First-principles data

tetragonal La1 Ru1 Si1 [P4/nmm], at the r2SCAN equilibrium geometry; LAK + Boltzmann transport with a constant mean free path (remark: not checked against measurements); transverse Lorentz-force magnetoresistance Δρ/ρ (mean over three axes, B × MFP = 100 T nm): 0.57 %; transverse Lorentz-force magnetoresistance Δρ/ρ (mean over three axes, B × MFP = 1000 T nm): 24 %; longitudinal orbital MR ratio [ρ(B) − ρ(0)]/ρ(0) at Bℓ = 100 T nm, three-axis mean: 0.39 %; longitudinal orbital MR ratio [ρ(B) − ρ(0)]/ρ(0) at Bℓ = 1000 T nm, three-axis mean: 12 %
MnP-type PtGe, r2SCAN-optimized geometry with lattice parameters b < a < c; r²SCAN + Boltzmann transport with a constant mean free path (remark: not checked against measurements); transverse Lorentz-force magnetoresistance Δρ/ρ (mean over three axes, B × MFP = 100 T nm): 1.2 %; transverse Lorentz-force magnetoresistance Δρ/ρ (mean over three axes, B × MFP = 1000 T nm): 37 %; longitudinal orbital MR ratio [ρ(B) − ρ(0)]/ρ(0) at Bℓ = 100 T nm, three-axis mean: 0.48 %; longitudinal orbital MR ratio [ρ(B) − ρ(0)]/ρ(0) at Bℓ = 1000 T nm, three-axis mean: 9.5 %
hexagonal P1 Sb3 Zr5 [P6_3/mcm], at the r2SCAN equilibrium geometry; LAK + Boltzmann transport with a constant mean free path (remark: not checked against measurements); transverse Lorentz-force magnetoresistance Δρ/ρ (mean over three axes, B × MFP = 100 T nm): 3.8 %; transverse Lorentz-force magnetoresistance Δρ/ρ (mean over three axes, B × MFP = 1000 T nm): 91 %; longitudinal orbital MR ratio [ρ(B) − ρ(0)]/ρ(0) at Bℓ = 100 T nm, three-axis mean: 2.3 %; longitudinal orbital MR ratio [ρ(B) − ρ(0)]/ρ(0) at Bℓ = 1000 T nm, three-axis mean: 35 %
D019 ZrNi3, at the r2SCAN equilibrium geometry; r²SCAN + Boltzmann transport with a constant mean free path (remark: not checked against measurements); transverse Lorentz-force magnetoresistance Δρ/ρ (mean over three axes, B × MFP = 100 T nm): 1.6 %; transverse Lorentz-force magnetoresistance Δρ/ρ (mean over three axes, B × MFP = 1000 T nm): 53 %; longitudinal orbital MR ratio [ρ(B) − ρ(0)]/ρ(0) at Bℓ = 100 T nm, three-axis mean: 0.58 %; longitudinal orbital MR ratio [ρ(B) − ρ(0)]/ρ(0) at Bℓ = 1000 T nm, three-axis mean: 12 %